Calculated properties

The reaction Cl(g) → Cl(surface) on initially bare Pd(100), after adsorbing 19.8 Cl per nm² (1.21 nm² cell) was studied in r²SCAN+rVV10 (remark: this method missed its lab check; a rebuilt layer, which a real surface needn't reach; its electronic state is in doubt; r2SCAN+rVV10's magnetism here may be an artefact), where its avg. reaction energy, zero to current coverage equals -2.61 eV.

the elementary step C2H6_ad → 2 CH3_ad on Si-terminated Mo5Si3(110) was studied in RPBE//rev-vdW-DF2 (remark: not checked against measurements), where its surface reaction energy ΔE, each adsorbate in its own cell equals 0.22 eV.

Within DD-PBE0 on HSE06 geometries, Ca on Ga's site next to Fe on Ga's site in β-Ga2O3 (C2/m) (charge +1, spin 3/2, on the Ga site with 6 O at a mean 2.00 Å and the Ga site with 6 O at a mean 2.00 Å, about C1 symmetry, nucleus: O with 1 Fe at 1.83 Å and 2 Ga at 1.90 to 2.02 Å, 1.83 Å from the atom with the most spin) (remark: the ground state is unsure) is found to have an isotropic ¹⁷O HFCC of -6.86 MHz, an anisotropic ¹⁷O hyperfine coupling constant b (A∥ = a + 2b) of 6.94 MHz, an eQV_zz/h at the ¹⁷O nucleus of -6.64 MHz and a net unpaired spin inside the atomic Voronoi polyhedron of 0.022 electrons.

NZr (Fm-3m, cubic) (in compression along [100], other stresses relaxed) was studied in RPBE (remark: past the first instability in r2SCAN), where its true stress in compression at 14% strain equals 146.6 GPa, its true stress in compression at 16% strain equals 185.8 GPa, its true stress in compression at 18% strain equals 229.8 GPa, its true stress in compression at 20% strain equals 276.4 GPa, its true stress in compression at 22% strain equals 308.9 GPa and its true stress in compression at 22.8% strain equals 313.9 GPa.

Within PBEsol on HSE06 geometries, Au on Si's site next to interstitial Li in diamond cubic Si (Fd-3m) (charge 0, spin 1, about C3v symmetry, nucleus: Si with 4 Si at 2.33 to 2.36 Å, 3.8 Å from the atom with the most spin, mean of 3 alike) (remark: the ground state is unsure; the isotropic part lacks core polarization) is found to have an isotropic part of the ²⁹Si hyperfine tensor of -6.45 MHz and an axial component b of the ²⁹Si hyperfine tensor (A∥ = a + 2b) of -1.68 MHz.

the aqueous oxidation of the Si-Si bond of Si(OH)3-SiH2F (a cluster model of silicon) by H2O2 (3 further explicit waters, etchant at 1 mol/L, multistep oxidation) was studied in r²SCAN-D4/SMD//B3LYP-D4 (remark: this method missed its lab check), where its Gibbs energy of activation at 25 °C taken as the largest increase from the reactants or any preceding minimum equals 29.7 kJ/mol and its log10 k (Eyring, per bond, k in s⁻¹, 25 °C, 1 M etchant) equals 7.6.

An ordered monolayer of the sulfonic acid C12H26O3S (R-SO3H → RSO3* + ½ H2, R = dodecyl) on bare Pt(111) (3.75 molecules per nm², 1 per cell) was studied in rev-vdW-DF2 (remark: this kind of calculation missed its lab check; such tilts were far too large), where its chain tilt with respect to the substrate normal equals 47 degrees.

Within optB86b-vdW, a SnSe2 monolayer on a polar CuBiP2Se6 monolayer (√3×√3 on 1×1 cells, rotated by 30°, the polar layer strained to fit, as the polar layer's dipole switches from away from SnSe2 to toward it) (remark: not checked against measurements; sensitive to the choice of valence shells) is found to have a change in total energy per unit area of -0.39 meV Å⁻².

Within r2SCAN, the complex formed by substitutional Nb on the Hf site and substitutional Sn on the Hf site in monoclinic HfO2 (P21/c, monoclinic) (in its lowest form at each charge) (remark: its two charges lie on unlike sites or axes; not checked against measurements) is found to have a trap level Et − Ev (0/−2) of 3.76 eV, a pressure coefficient of ε(0/-2) − EV of 44 meV/GPa and a linear pressure coefficient of E_CBM − ε(0/-2) of -39 meV/GPa.

Within HSE06 on r²SCAN+rVV10 geometries, rock salt GaN with Be on 8.33% of the cation sites and Sn on 8.33% of the cation sites (stress-free, one quasi-random Ga40Be4Sn4N48 cell) (remark: the same calculation in r2SCAN+rVV10 missed its lab check) is found to have an energy referenced to the wurtzite polymorph of 857.9 meV per formula unit.

Within r2SCAN, the complex formed by substitutional P on the C site and substitutional Sc on the Si site in 4H-CSi (4H polytype, charge 0, on the C site with 4 Si at 1.89 Å and the Si site with 4 C at 1.88 to 1.89 Å) (remark: such values missed their lab check) is found to have an initial-state chemical shift of the C 1s binding energy with respect to the defect-free host, averaged over 2 atoms located 4.9 Å from the center of the defect of -0.23 eV and an initial-state Si 2p core-level shift ΔEB with respect to the perfect crystal for the atom at 5.5 Å from the defect centre of 0.32 eV.

interstitial O at the coincidence interface of B20 CoSi(001) with O-terminated α-quartz SiO2(0001) (one solute atom per 1.54 nm², matched at 8:7 surface cells, rotated by 0°, SiO2 strained by 2.9% and 1.8%) was studied in r2SCAN (remark: this method missed its lab check; an idealized interface, with no sites tried inside the SiO2; the partner has distorted; r2SCAN probably overstates its magnetism; may not be fully relaxed; the host has moments that may be an artifact; the interface was relaxed in a higher electronic state; the conductor would break within itself first; the fracture surfaces are metastable; the bare oxygen-rich face may have a lower form), where its solute-induced change in the work of separation per solute atom in the Rice-Wang model, solute on the CoSi side after fracture (negative = embrittling) equals 0.01 eV and its change in ideal work of separation per unit area on solute segregation, solute remaining on the CoSi surface equals 0.00 J m-2.

Within RPBE, Ti diffusion along the coincidence interface of Mo(110) with β-Si3N4(0001) (matched at 15:2 surface cells, rotated by 19.5°, Si3N4 strained by 3.6% and 1.5%) (remark: the same calculation in r2SCAN missed its lab check; an idealized interface) is found to have a Q = E_f + Em along [-111] (E_f = 0 if no defect must form) of 3.77 eV, a Q = E_f + Em along [1-12] (E_f = 0 if no defect must form) of 3.77 eV, a minimum activation energy over directions, referenced to bulk diffusion of -0.33 eV and a Qgb,min − Q_bulk + E_seg of -0.92 eV.

polar orthorhombic (Pca21) ZrO2 with Si on 3.12% of the cation sites and Ce on 3.12% of the cation sites (stress-free, one quasi-random Zr30SiCeO64 cell, single domain, axis 1 the long one and 3 along the polarization as counted from fluorite) was studied in r2SCAN (remark: not checked against measurements), where its clamped-film piezoelectric coefficient d33,f along c equals -4.74 pm/V.

Within rev-vdW-DF2, a single Ge adatom on bare α-Al2O3(0001) (remark: not checked against measurements) is found to have an adatom binding energy relative to the free atom (negative = bound) of -2.093 eV.

Within r2SCAN, He in an interstitial position in NTa2 (P-31m, trigonal) (another low site, He next to 4 Ta and 3 N, 1.44 Å from the nearest ideal Ta site) (remark: not checked against measurements) is found to have a relative energy E_rel with respect to the site most favoured by r2SCAN (He with 3 Ta and 3 N neighbours, no zero-point correction) of 0.21 eV.